PBEsol predicts that Zn5InGe (P4/mmm) (remark: without LO-TO splitting) has a highest-frequency Γ mode without LO–TO splitting of 179 cm⁻¹.
r2SCAN+SOC predicts that NbHfAl (Imma) has a V/N of 18.9 Å^3/atom.
HSE06 gives Ba1 Ga2 Te4 (P4/nbm) (on the lattice of BaIn2Te4) a calculated electronic band gap of 1.38 eV.
SevenNet-0 (machine-learned potential) gives Cs1 I2 O6 Rb1 (Pm) a G_H of 10.09 GPa, an E_Hill of 25.47 GPa, an isotropic Poisson ratio (VRH) of 0.262, an isotropic aggregate V_P of 2.631 km s⁻¹, a shear sound speed (polycrystalline) of 1.493 km s⁻¹ and a Θ_D (elastic) of 179.6 K.
HSE06+D3 predicts that Hf1 S3 Se1 Zr1 (Pm) (+2% uniaxial strain along [001]) has a longest S bond length in the first coordination shell of 2.578 Å and a mean ε_trans of -0.357 %.
MACE-MPA-0 (machine-learned potential) predicts that Ga1 Mn5 (Cmmm) (remark: doubtful: it relaxed to a cell whose proportions differ from the given one's by over 8%) has a G_H of 74.10 GPa, an E_Hill of 192.5 GPa, an isotropic Poisson ratio (VRH) of 0.299, an isotropic aggregate V_P of 5.663 km s⁻¹, a shear sound speed (polycrystalline) of 3.033 km s⁻¹ and a Θ_D (elastic) of 442.6 K.
r2SCAN predicts that Zr2N2Te (P63/mmc) (-1% biaxial strain in the (0001) plane) (remark: without LO-TO splitting) has a highest-frequency Γ mode without LO–TO splitting of 583 cm⁻¹.
TPSSh predicts that O4 Sn1 Ti1 (I4_1md) has a calculated electronic band gap of 2.82 eV.